## gallium zinc oxide (amorphous, 1 Ga per 1 Zn), O atom (bonded to 2 Ga and 1 Zn; 3.49 Å from the defect) at an O vacancy holding one H (charge +1; as H on metal; the missing O was bonded to 1 Ga and 2 Zn; nearest metals Zn at 1.7 Å, Zn at 2.0 Å, Ga at 2.9 Å, Ga at 3.0 Å and Ga at 3.4 Å)
DFT (r2SCAN) results
remark: not checked against measurements; a learned potential made the glass; without the cell's charged background, about 0.2 eV higher per unit of positive charge; with the core hole its sign may differ
initial-state chemical shift of the O 1s binding energy from its mean in the defect-free film: 0.60 eV
O 1s binding energy shift without final-state effects, relative to the same atom in the absence of the defect: 0.17 eV